Simulation summary

Formula	System	Method	Minimum Al–Ni bond length [angstrom]	Longest Al–Ni bond length [angstrom]	r(Al-Al) [angstrom]	Surface–adsorbate Al–C bond length [angstrom]	d(Al–Al) to the adsorbate [angstrom]
clean NiAl(110)	surface Al atom (bonded to 6 Ni and 2 Al, and to C and Al of the adsorbate; 0.3 Å above the adsorbate-free surface's top heavy atom) beside intact adsorbed AlEt3, adsorption density 1.08 nm⁻²	r²SCAN+rVV10	2.49	2.75	2.89	2.19	2.70